r2SCAN predicts that orthorhombic ScZnGe in Pnma has a mean Bader basin volume (Sc) of 12.0 Å³, a mean Bader basin volume (Zn) of 16.1 Å³ and a mean Bader basin volume (Ge) of 23.8 Å³. r2SCAN+U shifted to the HSE06 gap gives K4CeHo3O8 in R-3m a refractive index at long wavelengths of 1.80, an electronic permittivity of 3.24, a refractive index at 589 nm of 1.83, a birefringence at long wavelengths of 0.071, a birefringence at 589 nm of 0.071 and an onset of direct absorption at 1 per μm of 3.24 eV. r2SCAN gives cubic CrAg7 in Fm-3m a site moments (Cr) of 4.02 μB. r2SCAN+U predicts that triclinic V3O4F2 in P-1 has a bulk over shear modulus of 2.19, a longitudinal sound speed of 8.11 km/s, a transverse sound speed of 4.32 km/s, a mean sound speed of 4.83 km/s, a Debye temperature of 655 K and a minimum lattice thermal conductivity of 1.9 W/(m K). r2SCAN gives orthorhombic YCo2RhSi2 in Imma a mean Bader basin volume (Y) of 14.4 Å³, a mean Bader basin volume (Co) of 13.6 Å³, a mean Bader basin volume (Rh) of 18.9 Å³ and a mean Bader basin volume (Si) of 12.0 Å³. r2SCAN gives monoclinic Cs3Rb4AgF8 in C2/m an electrons per atom (filled shells, F 2p) of 5.8 and a band centre from the valence band top (filled shells, F 2p) of -2.00 eV. r2SCAN+rVV10 predicts that trigonal BaMgCdBr6 in P-31c has an energy above hull of 60 meV/atom, a cohesive energy of 3.30 eV/atom and a density of 4.25 g/cm³. r2SCAN+rVV10 gives monoclinic Cs2NaBiBr6 in P21/c an electron mass (at 24° from [101]) of 0.53 m_e, an electron mass (along b) of 0.54 m_e and an electron mass (at 12° from [10−1]) of 0.72 m_e. r2SCAN predicts that tetragonal La2NiAuC in P4/mmm (remark: metallic, and in good metals electrons carry most of the heat) has a bulk over shear modulus of 2.69, a longitudinal sound speed of 4.10 km/s, a transverse sound speed of 2.04 km/s, a mean sound speed of 2.29 km/s, a Debye temperature of 247 K and a minimum lattice thermal conductivity of 0.60 W/(m K). r2SCAN gives Ti3Zn5 in I4/mmm a formation energy of -0.20 eV per atom. r2SCAN+rVV10 predicts that tetragonal CaNiBi2 in P4/nmm has a formation energy of -0.42 eV per atom. r2SCAN+rVV10 predicts that hexagonal BaAgP in P63/mmc has an electron mass (in the ab plane) of 0.43 m_e and an electron mass (along c) of 0.92 m_e. r2SCAN+rVV10 predicts that orthorhombic PaO2Br in Cmcm has an electron mass within layers of 11 m_e, an electron density of states mass of 16 m_e, an effective density of conduction states at 300 K of 1.6e+21 per cm³, a distance to the next conduction band of 0.00 eV, a hole mass of 1.3 m_e and a hole mass within layers of 1.7 m_e. r2SCAN gives orthorhombic ZrRhCu in Imm2 an electrons per atom (filled shells, Zr 4d) of 3.1, a band centre from the Fermi level (filled shells, Zr 4d) of -2.59 eV, an electrons per atom (filled shells, Rh 4d) of 8.4, a band centre from the Fermi level (filled shells, Rh 4d) of -2.63 eV, an electrons per atom (filled shells, Cu 3d) of 9.7 and a band centre from the Fermi level (filled shells, Cu 3d) of -3.07 eV. r2SCAN predicts that Sillén-type BaBiO2Br has a mean Bader basin volume (Ba) of 25.5 Å³, a mean Bader basin volume (Bi) of 22.8 Å³, a mean Bader basin volume (O) of 15.2 Å³ and a mean Bader basin volume (Br) of 38.2 Å³. r2SCAN predicts that trigonal InNbSeS in P3m1 (remark: metallic, and in good metals electrons carry most of the heat) has a bulk over shear modulus of 1.97, a longitudinal sound speed of 3.76 km/s, a transverse sound speed of 2.07 km/s, a mean sound speed of 2.31 km/s, a Debye temperature of 244 K and a minimum lattice thermal conductivity of 0.55 W/(m K). HSE06 predicts that BaSrSiSe4 in P21/m has a theoretical band gap of 3.16 eV. r2SCAN+rVV10 predicts that monoclinic C9H8O2S in P21 has an electrons per atom (filled shells, S 3p) of 1.7 and a band centre from the valence band top (filled shells, S 3p) of -6.59 eV. r2SCAN+U+rVV10 predicts that AgFe2Br8 in C2/m has a nearest neighbours (Fe–Br) of 2.30 Å and a nearest neighbours (Ag–Br) of 2.60 Å. r2SCAN+U gives monoclinic BaAgNiF6 in C2 a bulk modulus of 58 GPa. r2SCAN predicts that tetragonal Ca2Rh3AuSn4 in P-4m2 has a permittivity at 633 nm (ε1) of -5.9 and a permittivity at 633 nm (ε2) of 9.8. r2SCAN+U gives monoclinic Cd2Mn3O8 in C2/m an electron mass (along b) of 1.4 m_e, an electron mass (at 7° from the normal to the bc plane) of 1.5 m_e and an electron mass (at 7° from c) of 2.3 m_e. r2SCAN shifted to the HSE06 gap predicts that trigonal BaSn(AsO4)2 in P-3 has an onset of direct absorption at 1 per μm of 5.60 eV, a theoretical onset above band gap of 0.82 eV, an onset of direct absorption at 10 per μm of 6.07 eV, a direct absorption at 589 nm of 0.00 per μm and an efficiency of an ideal solar cell 0.5 μm thick by direct absorption of 0.0 %. r2SCAN+rVV10 gives triclinic C26H22CuN8O12 in P-1 a mean Bader basin volume (Cu) of 9.8 Å³, a mean Bader basin volume (C) of 8.2 Å³, a mean Bader basin volume (O) of 17.7 Å³, a mean Bader basin volume (N) of 13.1 Å³ and a mean Bader basin volume (H) of 4.7 Å³. r2SCAN predicts that HfTi2AuN in P4/mmm has a reflectance (450 nm) of 54 %, a reflectance (550 nm) of 48 %, a reflectance (633 nm) of 54 % and a reflectance (650 nm) of 54 %. r2SCAN predicts that Ca2Pt4SnSb3 in P-4m2 has an electrons per atom (filled shells, Pt 5d) of 9.2, a band centre from the Fermi level (filled shells, Pt 5d) of -3.67 eV, an electrons per atom (filled shells, Sn 5s) of 1.5, a band centre from the Fermi level (filled shells, Sn 5s) of -7.70 eV, an electrons per atom (filled shells, Sn 5p) of 2.9 and a band centre from the Fermi level (filled shells, Sn 5p) of -3.69 eV. r2SCAN predicts that cubic Sr2Ca6Au in Fm-3m has an absorption of a small sphere in water (400 to 700 nm) of 69 μm²/μm³ and an absorption of a small sphere in water (700 to 1350 nm) of 7.5 μm²/μm³. r2SCAN predicts that orthorhombic Ag6Zn6Bi in Immm has a permittivity at 633 nm (ε1) of -19 and a permittivity at 633 nm (ε2) of 39. r2SCAN predicts that Ca2ZnSnF8 in P2/m has a mean electron effective mass of 0.74 electron masses. r2SCAN+U predicts that Sr2FeSbO6 in P21/c has a sizes of spin moments (with spin-orbit coupling, Fe) of 4.01 μB. r2SCAN+rVV10 predicts that orthorhombic La2PtAs in Cmcm has a formation energy of -1.46 eV per atom. r2SCAN predicts that Y3Cu2Sn4 in C2/m has a states at Fermi level with spin-orbit coupling of 0.39 per eV per atom.